{"formula": "BiCr(PO4)2", "sg": "P-3m1", "xc": "r²SCAN+U", "average atomic basin volume of bismuth from Bader analysis [Å³]": 16.9, "average atomic basin volume of chromium from Bader analysis [Å³]": 7.7, "average atomic basin volume of phosphorus from Bader analysis [Å³]": 2.7, "average atomic basin volume of oxygen from Bader analysis [Å³]": 14.5}
{"formula": "tetragonal cesium mercury chromium bromide (Cs2Hg2CrBr4)", "sg": "I4/mmm", "xc": "r²SCAN+rVV10", "nearest-neighbour Cr–Br distance [angstrom]": 2.53, "nearest-neighbour Hg–Cr distance [angstrom]": 2.96, "nearest-neighbour Cs–Br distance [angstrom]": 3.67}
{"formula": "Y5Cu2Bi", "sg": "I4/mcm", "xc": "DFT (r2SCAN)", "absorptive part of the interband relative permittivity at 0.5 eV": 60, "absorptive part of the interband relative permittivity at 0.75 eV": 46, "absorptive part of the interband relative permittivity at 1 eV": 37, "absorptive part of the interband relative permittivity at 1.25 eV": 25, "absorptive part of the interband relative permittivity at 1.5 eV": 20, "absorptive part of the interband relative permittivity at 2 eV": 12}
{"formula": "orthorhombic BaCaMgBi2 intermetallic", "sg": "Cmc2_1", "xc": "r²SCAN+rVV10", "shear modulus [GPa]": 23.0, "Young's modulus of elasticity [GPa]": 56.3, "Poisson's ratio ν": 0.23, "D_calc [g/cm³]": 5.95, "modulus of hydrostatic compression [GPa]": 33.4, "Ranganathan–Ostoja-Starzewski anisotropy index": 0.50}
{"formula": "triclinic NbV6W2 intermetallic", "sg": "P-1", "xc": "DFT (r2SCAN)", "DOS at the Fermi level [per eV per atom]": 1.05}
{"formula": "tetragonal scandium hafnium zirconium oxide (ScHfZr2O)", "sg": "P4/mmm", "xc": "DFT (r2SCAN)", "bare plasma frequency ω_pl [eV]": 4.10, "root-mean-square Fermi velocity [×10⁵ m/s]": 3.49, "ρ_0 × λ [×10⁻¹⁶ Ω m²]": 10.9, "lowest plasma frequency ω_p [eV]": 3.76, "largest principal value of ω_p [eV]": 4.26, "best-axis ρλ [×10⁻¹⁶ Ω m²]": 10.4}
{"formula": "tetragonal TaWAl6 intermetallic", "sg": "P4/mmm", "xc": "DFT (r2SCAN)", "unscreened free-electron (Drude) plasma energy [eV]": 3.44, "minimum unscreened ħω_p over polarizations [eV]": 3.27, "ħω of the lowest plasmon [eV]": 18.38, "solar-weighted absorptance of an optically thick sample [%]": 50, "visible transmittance T_vis at a film thickness of 10 nm [%]": 18, "energy width ΔE of the hyperbolic window [eV]": 0.00}
{"formula": "Rb2KAgO2", "sg": "Pnnm", "xc": "r²SCAN+rVV10 shifted to the HSE06 gap", "refractive index n along [100] at λ = 589 nm": 1.92, "index of refraction for b-polarized light (589 nm)": 1.93, "c-axis refractive index at 589 nm": 1.89}
{"formula": "LaCuAs2", "sg": "P4/nmm", "xc": "DFT (r2SCAN)", "absorptive part of the interband relative permittivity at 3 eV": 16, "absorptive part of the interband relative permittivity at 5 eV": 9.2}
{"formula": "monoclinic BaCrAs2O8", "sg": "C2/m", "xc": "r²SCAN+U", "asymptotic Curie temperature [K]": -9.9}
{"formula": "Ca2Pt2Ge", "sg": "C2/c", "xc": "hybrid DFT (HSE06)", "calculated energy band gap [eV]": 0.00}
{"formula": "tetragonal Sc3TiRh4 intermetallic", "sg": "P4/mmm", "xc": "DFT (r2SCAN)", "reflectance trough wavelength [nm]": 480, "reflectance at the local minimum of the reflection spectrum [%]": 35}
{"formula": "cubic sodium strontium iodide (Na6SrI8)", "sg": "Fm-3m", "xc": "r²SCAN+rVV10", "bulk/shear modulus ratio": 1.67, "P-wave velocity V_P [km/s]": 2.74, "transverse wave speed c_T [km/s]": 1.58, "mean sound speed [km/s]": 1.75, "T_D [K]": 159, "minimum lattice thermal conductivity κ_min [W/m-K]": 0.31}
{"formula": "trigonal lanthanum yttrium gold silicide (LaYAu2Si2)", "sg": "P-3m1", "xc": "DFT (r2SCAN)", "absorptive part of the interband relative permittivity at 0.5 eV": 37, "absorptive part of the interband relative permittivity at 0.75 eV": 28, "absorptive part of the interband relative permittivity at 1 eV": 26, "absorptive part of the interband relative permittivity at 1.25 eV": 30, "absorptive part of the interband relative permittivity at 1.5 eV": 24, "absorptive part of the interband relative permittivity at 2 eV": 14}
{"formula": "monoclinic cesium neptunium fluoride (CsNp2F8)", "sg": "C2/m", "xc": "r²SCAN+U", "formation energy per atom [eV/atom]": -3.90}
{"formula": "monoclinic sodium copper scandium chloride (NaCuScCl5)", "sg": "C2/c", "xc": "DFT (r2SCAN)", "Cu 3d orbital occupancy per atom": 9.8, "copper 3d band centre (filled states only, valence band top at zero) [eV]": -0.51, "Sc 3d orbital occupancy per atom": 1.5, "Cl 3p orbital occupancy per atom": 5.6, "chlorine 3p band centre (filled states only, valence band top at zero) [eV]": -3.90}
{"formula": "C16H20N2O", "sg": "C2", "xc": "r²SCAN+rVV10", "energy separation between the two highest valence bands [eV]": 0.00}
{"formula": "cubic cesium sodium cerium chloride (Cs2NaCeCl6)", "sg": "Fm-3m", "xc": "hybrid DFT (HSE06)", "largest absolute integrated magnetization in any Ce atomic sphere [Bohr magnetons]": 0.98}
{"formula": "La2ScRh4Si3", "sg": "P-4m2", "xc": "DFT (r2SCAN)", "nearest-neighbour Rh–Si distance [angstrom]": 2.43, "nearest-neighbour Sc–Rh distance [angstrom]": 2.61, "nearest-neighbour La–Rh distance [angstrom]": 3.16}
{"formula": "paraelectric SbSI", "xc": "r²SCAN+rVV10", "C11 [GPa]": 31.9, "C12 [GPa]": 10.6, "C13 [GPa]": 9.4, "C22 [GPa]": 64.8, "C23 [GPa]": 17.2, "C33 [GPa]": 33.6}
{"formula": "monoclinic sodium thallium indium bromide (Na2Tl3InBr6)", "sg": "C2/m", "xc": "r²SCAN+rVV10", "average Na Bader charge [e]": 0.88, "average Tl Bader charge [e]": 0.66, "average In Bader charge [e]": 0.72, "average Br Bader charge [e]": -0.74}
{"formula": "monoclinic Rh3Ir7 intermetallic", "sg": "C2/m", "xc": "DFT (r2SCAN)", "bare plasma frequency ω_pl [eV]": 8.31, "root-mean-square Fermi velocity [×10⁵ m/s]": 6.18, "ρ_0 × λ [×10⁻¹⁶ Ω m²]": 4.74, "lowest plasma frequency ω_p [eV]": 7.66, "largest principal value of ω_p [eV]": 8.74, "best-axis ρλ [×10⁻¹⁶ Ω m²]": 4.34}
{"formula": "hexagonal HfTiNi4Al2 intermetallic", "sg": "P-6m2", "xc": "DFT (r2SCAN)", "DOS(E_F) (with SOC) [per eV per atom]": 0.65, "spin-orbit-corrected cohesive energy E_coh [eV/atom]": 5.12}
{"formula": "Mg2Co3Ga5", "sg": "C2/c", "xc": "DFT (r2SCAN)", "formation energy per atom [eV/atom]": -0.10}
{"formula": "triclinic C16H20O2", "sg": "P-1", "xc": "r²SCAN+rVV10", "formation energy per atom [eV/atom]": -0.17}
{"formula": "orthorhombic La3Sn5 intermetallic", "sg": "Cmcm", "xc": "DFT (r2SCAN)", "La 5d orbital occupancy per atom": 2.2, "DOS-weighted average of E − E_F over occupied La 5d states [eV]": -2.35, "La 4f orbital occupancy per atom": 0.2, "DOS-weighted average of E − E_F over occupied La 4f states [eV]": -1.38, "Sn 5s orbital occupancy per atom": 1.4, "DOS-weighted average of E − E_F over occupied Sn 5s states [eV]": -7.48}
{"formula": "BaCuBi2", "sg": "P4/nmm", "xc": "r²SCAN+rVV10", "DOS(E_F) (with SOC) [per eV per atom]": 0.58}
{"formula": "tetragonal barium copper tin phosphide (BaCuSnP)", "sg": "P4/nmm", "xc": "r²SCAN+rVV10", "absorptive part of the interband relative permittivity at 3 eV": 8.9, "absorptive part of the interband relative permittivity at 5 eV": 6.3}
{"formula": "MoPd2Au", "sg": "P4/mmm", "xc": "DFT (r2SCAN)", "reflectance at a wavelength of 450 nm [%]": 60, "reflectance at a wavelength of 550 nm [%]": 57, "reflectance at a wavelength of 633 nm [%]": 56, "reflectance at a wavelength of 650 nm [%]": 57}
{"formula": "WMo3B4", "sg": "Amm2", "xc": "DFT (r2SCAN)", "absorptive part of the interband relative permittivity at 3 eV": 12, "absorptive part of the interband relative permittivity at 5 eV": 18}
{"formula": "triclinic Sc3NbMn8 intermetallic", "sg": "P1", "xc": "DFT (r2SCAN)", "worst-axis ρ_0λ [×10⁻¹⁶ Ω m²]": 60.7}
{"formula": "tetragonal FeRh4ZnGa2 intermetallic", "sg": "P4/mmm", "xc": "DFT (r2SCAN)", "unscreened free-electron (Drude) plasma energy [eV]": 4.37, "minimum unscreened ħω_p over polarizations [eV]": 4.08, "ħω of the lowest plasmon [eV]": 14.50, "solar-weighted absorptance of an optically thick sample [%]": 45, "visible transmittance T_vis at a film thickness of 10 nm [%]": 18, "energy width ΔE of the hyperbolic window [eV]": 0.00}